BLYP run on Cu2NiRh in No. 12, (010) slab, 7.7 Å thick film (remark: doubtful: it includes the strain energy of another functional's geometry) finished: surface energy per unit area = 1.56 J/m2
PET-OMAD-S (machine-learned potential) run on CdGaSbTe in No. 160, (11-20) slab, 4.4 Å thick film finished: surface energy per unit area = 0.32 J/m2
r2SCAN meta-GGA run on Pb2SSe3Sn2 in No. 166, neutral V_Sn center, supercell of 32 atoms finished: mean radial displacement of the defect's first coordination shell (positive outward) = 0.121 Å, displacement d_max of the most displaced host atom = 0.230 Å
PET-OMat-S (machine-learned potential) run on Ag2Se8Sn3 in No. 12, neutral Ag_Sn center (site 1 of 2), 26-atom host supercell, chemical potentials taken from the elemental phases finished: formation energy E_f = 1.01 eV
r2SCAN+D3(BJ) run on tetragonal AgCl2Cs (remark: doubtful: it includes the strain energy of another functional's geometry) finished: ΔE_f = -1.48 eV/atom
DFT-LDA run on At2Br in No. 5, two-dimensional crystal, 3 ML finished: calculated band-gap energy = 0.66 eV
HSE06 hybrid DFT run on Na2PdCrF7 in Imma (remark: doubtful: a missing or small moment may come from starting with too little spin, or none) finished: magnetic moment = 0.09 μB/atom
DFT-LDA run on Pd3Se4Tl2 in No. 69 (remark: doubtful: it includes the strain energy of another functional's geometry) finished: ΔE_f = -0.29 eV/atom
r2SCAN+rVV10 run on C4NSc8 in No. 166 finished: ΔE_f = -0.86 eV/atom
HSE06 hybrid DFT run on AlN in No. 216, Zr_Al center, substituted fraction x = 1/27 (remark: doubtful) finished: total spin magnetic moment of the cell = 0.250 μ_B, largest local magnetic moment (spin contribution) = 0.052 μ_B
HSE06 hybrid DFT run on Ba2CaMoO6 in C2/m, neutral Ba vacancy, 30-atom cell finished: total spin magnetic moment of the cell = 2 μ_B
PBEsol+D3(BJ) run on laitakarite (Bi4Se3) in R-3m, Cd substituting for Bi (3-fold site), 1 in 16 (remark: doubtful: it includes the strain energy of another functional's geometry) finished: substitution energy = 0.99 eV
DFT (PBEsol) run on PdTi in P21/m finished: unit cell dimension a = 2.753 Å, b = 4.522 Å, c-axis lattice parameter = 4.848 Å, volumetric mass density = 8.500 g/cc, mean distance to the closest neighbouring atom = 2.675 Å, average distance from Pd to its 11 nearest neighbors = 2.752 Å
HSE06 hybrid DFT run on Al2GaRu3 in No. 65, neutral V_Ru center (next to 6 Al and 2 Ga), 24-atom host supercell, chemical potentials taken from the elemental phases (remark: doubtful: it includes the strain energy of another functional's geometry) finished: formation energy E_f = 1.35 eV
r2SCAN meta-GGA run on Rh7W in No. 225, neutral W_Rh center (next to 12 Rh), 32-atom host supercell, Rh-rich regime (remark: doubtful) finished: formation energy E_f = -0.25 eV
HSE06 hybrid DFT run on Ag2W5 in No. 12 finished: electronic density of states near the Fermi level (within about 0.2 eV) = 0.399 states/eV per atom